Simulation summary

Q: What does LAK on r2SCAN geometries give for an H atom (neighbours Ga at 1.57 Å (which has 3 O); nearest O at 2.75 and 2.95 Å) at an O vacancy holding two H (charge +2; as one H on metal and a hydroxyl; the missing O was bonded to 1 Ga and 2 Zn; nearest metals Ga at 1.8 Å, Zn at 2.5 Å, Zn at 2.8 Å, In at 3.1 Å and Ga at 3.7 Å) in InGaZnO$_{4}$ (amorphous, low density, 4.75 g/cm³) (remark: such values missed their lab check, which had only other elements; a learned potential made the glass)?
A: The C_Q (e²qQ/h) of ²H is 0.075 MHz and the EFG asymmetry parameter η is 0.02.

Q: What does HSE06 give for As$_{\mathrm{N}}$ in AlN (aluminium nitride) (charge +3, spin 1/2, about C1 symmetry, nucleus: Al with 4 N at 1.86 to 1.91 Å, 4.97 Å from the atom with the most spin) (remark: the sign means little, as η is near 1)?
A: The quadrupole coupling constant C$_{Q}$(²⁷Al) is -3.82 MHz and the EFG asymmetry parameter η is 0.91.